[PBEsol ΔSCF on r2SCAN+rVV10 geometries] α-cristobalite SiO₂ (101) with silanol number αOH = 4.9 nm⁻² (single silanols), C atom (in C6H17N2OZr; bonded to 3 H and N; C-N 1.45 Å) of the adsorbed product of the step O-Zr(NEtMe)3* + H2O → O-Zr(NEtMe)2(OH)* + HNEtMe (earlier: Zr(NEtMe)4 binds at O-H and loses NEtMe as HNEtMe), coverage 0.61 per nm² (remark: not checked against measurements; the product may have lower forms): core-level C 1s binding-energy shift (relative to C bonded to 3 H and N in gaseous Zr(NEtMe)4, a mean over 4 such atoms) = 0.35 eV